First-principles data

crystal & symmetry & case & method & remark & result \\
\hline
NiS(11$\bar{2}$0) [R3m]/MgCl$_{2}$(0001) [P$\bar{3}$m1] & - & - & r2SCAN+rVV10 & this method failed a lab check: work of separation & work of separation W$_{sep}$ 0.232 J/m^2 \\
GaAs$_{1-x}$Sb$_{x}$ (x = 0.4375)/AlAs heterostructure on AlAs(001) & - & - & HSE06 with spin–orbit coupling & - & ΔE$_{c}$ (AlAs relative to GaAs$_{0.5625}$Sb$_{0.4375}$) -0.0567 eV; ΔE$_{v}$ (GaAs$_{0.5625}$Sb$_{0.4375}$ relative to AlAs) 1.19 eV; theoretical energy gap of GaAs$_{0.5625}$Sb$_{0.4375}$ 0.862 eV; theoretical energy gap of AlAs 1.99 eV \\
Fm-3m LaS(100) on Fm-3m Co2FeAl(100) & - & - & r2SCAN+rVV10 & - & work of separation W$_{sep}$ 1.63 J/m^2; closest atomic contact across the interface 3.01 Å; junction contact potential -2.05 eV \\
MoO$_{3}$(100) [Pnma]/CdTe(110) [F$\bar{4}$3m] & - & - & r2SCAN+rVV10 & - & work of separation W$_{sep}$ 0.173 J/m^2; closest atomic contact across the interface 2.99 Å; dipole potential step across the interface 0.870 eV \\
P63/mmc Co(0001) on Fm-3m CdF2(111) & - & - & r2SCAN+rVV10 & this method failed a lab check: work of separation & work of separation W$_{sep}$ 0.926 J/m^2 \\
Fm-3m LiCl(100) on Cmc21 Rb2Se3(010) & - & - & r2SCAN+rVV10 with HSE06 band edges & - & ΔE$_{v}$ (LiCl relative to Rb$_{2}$Se$_{3}$) -3.40 eV; ΔE$_{c}$ (LiCl relative to Rb$_{2}$Se$_{3}$) 2.95 eV \\
Na(100) [Im$\bar{3}$m] on a MgSe$_{2}$(100) [Pa$\bar{3}$] substrate & - & - & r2SCAN+rVV10 with HSE06 band edges & this method failed a lab check: a barrier's change between two metals on one substrate & n-type SBH 1.02 eV; p-type SBH 1.64 eV \\
YPt$_{2}$(110) [Fd$\bar{3}$m]/AlN(11$\bar{2}$0) [P6$_{3}$mc] & - & - & r2SCAN+rVV10 & - & closest atomic contact across the interface 2.22 Å; dipole potential step across the interface 0.0262 eV \\
TlPbBiMg3In2O12 & R3 & carriers: electrons & HSE06 with spin-orbit coupling where it matters, over all directions & - & electron band mass 0.29 m0 \\
SnSe(010) [Cmcm]/Ca$_{3}$BiN(100) [Pm$\bar{3}$m] & - & - & r2SCAN+rVV10 with HSE06 band edges & - & ΔE$_{v}$ (SnSe relative to Ca$_{3}$BiN) -0.794 eV; ΔE$_{c}$ (SnSe relative to Ca$_{3}$BiN) -1.01 eV \\
baddeleyite-structured HfO$_{2}$(001)/Hf(0001) interface & - & - & r2SCAN+rVV10 & - & interfacial distance 1.01 Å \\
LiCl(100) [Fm$\bar{3}$m]/In$_{2}$O$_{3}$(100) [Ia$\bar{3}$] & - & - & r2SCAN+rVV10 & - & work of separation W$_{sep}$ 0.776 J/m^2; closest atomic contact across the interface 1.80 Å; dipole potential step across the interface -0.519 eV \\